A neutral selenium self-interstitial in Sc2ZrAs2Se2 in No. 47 (28-atom cell, μi = μi(pure element)) was studied in PET-OMat-S (machine-learned potential), where its defect formation enthalpy ΔHf equals 0.14 eV.

Within PET-OMat-S (machine-learned potential), a neutral missing cobalt atom (site 1 of 2) in TiNb3Co8 in No. 115 (24-atom cell, μi = μi(pure element)) is found to have a defect formation enthalpy ΔHf of 1.76 eV.

Within r²SCAN, a neutral H interstitial in CaO in I4/mmm (under +3% of biaxial strain in the (001) plane, 32-atom cell, O-rich) is found to have a defect formation enthalpy ΔHf of 2.94 eV.

Within GGA-PBEsol, a neutral carbon-on-silicon antisite in 3C-silicon carbide (54-atom cell, C-rich growth conditions) is found to have a defect formation enthalpy ΔHf of 3.13 eV.

Within LAK, a neutral zinc self-interstitial in Zn3S2Se in No. 156 (36-atom cell, μi = μi(pure element)) (remark: doubtful: it includes the strain energy of another functional's geometry) is found to have a defect formation enthalpy ΔHf of 3.96 eV.

Within GGA-PBE, a neutral missing thallium atom (site 2 of 2) in Cs2Tl2Cl3F3 in No. 160 (30-atom cell, μi = μi(pure element)) is found to have a defect formation enthalpy ΔHf of 3.14 eV.

Within MACE-MPA-0 (machine-learned potential), a neutral O vacancy in cubic BaZrO3 in Pm-3m (40-atom cell, from the pure elements) is found to have a defect formation enthalpy ΔHf of 5.83 eV.

Within r²SCAN, a neutral Se vacancy in defect chalcopyrite CdGa2Se4 in I-4 (under +3% of biaxial strain in the (001) plane, 35-atom cell, from the pure elements) (remark: doubtful: it includes the strain energy of another functional's geometry) is found to have a defect formation enthalpy ΔHf of 2.60 eV.

Within PBE+D3(BJ), a neutral Se vacancy (site 1 of 2) in Mo2SSe2Te in P3m1 (24-atom cell, from the pure elements) is found to have a defect formation enthalpy ΔHf of 3.24 eV.

Within PBEsol+D3, a neutral missing gallium atom (site 2 of 2) in Ga2AlP3 in No. 156 (24-atom cell, μi = μi(pure element)) (remark: doubtful: it includes the strain energy of another functional's geometry) is found to have a defect formation enthalpy ΔHf of 4.43 eV.

A neutral Ti-on-Ag antisite in BaAg2TiS4 in I222 (32-atom cell, from the pure elements) was studied in r2SCAN+D3(BJ) (remark: doubtful: it includes the strain energy of another functional's geometry), where its defect formation enthalpy ΔHf equals -0.71 eV.

Within PET-MAD-S 1.6 (machine-learned potential), a neutral missing carbon atom (3-fold site) in WSiC2 in No. 160 (28-atom cell, μi = μi(pure element)) is found to have a defect formation enthalpy ΔHf of 2.00 eV.